First-principles data

crystal & symmetry & system & functional & remark & surface energy per unit area [J m-2] \\
\hline
tetragonal Mn2B(101) surface & I4/mcm & - & r2SCAN meta-GGA & - & 2.35 \\
GaTi4N3(10-12) surface & P6_3/mmc & - & r2SCAN meta-GGA & - & 2.10 \\
LiMg3Rh2(111) surface & Fd-3m & - & r2SCAN meta-GGA & - & 1.02 \\
A15 Nb3Sn(321) surface & - & - & r2SCAN meta-GGA & - & 2.11 \\
YNiGa4 & Cmcm & (100) surface, no spin & r2SCAN meta-GGA & - & 1.20 \\
Ga2AlAsTe3(20-1) surface & Cm & - & r2SCAN meta-GGA & - & 0.44 \\
Ba6Ga7O16(100) surface & I-43d & - & r2SCAN meta-GGA & - & 0.57 \\
Mn2Co3Al(10-12) surface & P-3m1 & - & r2SCAN meta-GGA & - & 2.33 \\
NaCuHfSe3(101) surface & Pnma & - & r2SCAN meta-GGA & - & 0.40 \\
Li(210) surface & Fm-3m & - & r2SCAN meta-GGA & - & 0.53 \\
Chevrel phase HoMo6Se8(10-11) surface & - & - & r2SCAN meta-GGA & - & 0.41 \\
Zr3TlS(001) surface & Cmcm & - & r2SCAN meta-GGA & - & 1.46 \\
MgZn3O4(120) surface & Pmn2_1 & - & r2SCAN meta-GGA & - & 1.24 \\
Sr3Ga2O6(1-10) surface & P1 & - & r2SCAN+rVV10 & - & 1.19 \\
Sc5Co2Ir(112) surface & I4/mcm & - & r2SCAN meta-GGA & - & 1.47 \\
BaNiAl4(130) surface & Cmcm & no spin & r2SCAN meta-GGA & - & 0.50 \\
La3Ni6Ga2(100) surface & Im-3m & no spin & r2SCAN meta-GGA & - & 1.14 \\
La2Al7(001) surface & C2/m & - & r2SCAN meta-GGA & perhaps lowered by a distortion & 1.02 \\
Ag2CdSiTeS3 & Cm & (010) surface & r2SCAN meta-GGA & - & 0.40 \\
SnSiSe4(112) surface & I-4 & - & r2SCAN meta-GGA & - & 0.44 \\
Heusler Ni2MnSn(331) surface & - & - & r2SCAN meta-GGA & - & 1.48 \\
Lu2Rh3Ge & R-3m & (11-23) surface & r2SCAN meta-GGA & - & 1.72 \\
Nb3C2 & R-3m & (01-15) surface & r2SCAN meta-GGA & - & 2.08 \\
Mg7HgCd24Te32 & Fmm2 & (010) surface & r2SCAN meta-GGA & - & 0.29 \\